{"formula": "ScTeSe", "sg": "Cmcm", "case": "phosphorus substitutional on tellurium, 12.5% P-doped", "xc": "rMS-RPBEl", "near-Fermi-level density of states (DOS, window half-width ≈ 0.4 eV) [states/eV per atom]": 0.187}
{"formula": "Sn3AgPd12", "sg": "P4/mmm", "xc": "HSE06", "near-Fermi-level density of states (DOS, window half-width ≈ 0.4 eV) [states/eV per atom]": 0.455}
{"formula": "V3Mo", "sg": "Fm-3m", "case": "Ti substituting for Mo, 1 in 8", "xc": "r²SCAN", "near-Fermi-level density of states (DOS, window half-width ≈ 0.4 eV) [states/eV per atom]": 1.383}
{"formula": "Au6SrBa2", "sg": "P-31m", "case": "neutral strontium antisite on the barium site, 27 atoms per supercell", "xc": "mBEEF", "remark": "doubtful: the average over energy may be far from the value at the Fermi level itself, and can even change the other way", "near-Fermi-level density of states (DOS, window half-width ≈ 0.4 eV) [states/eV per atom]": 0.336}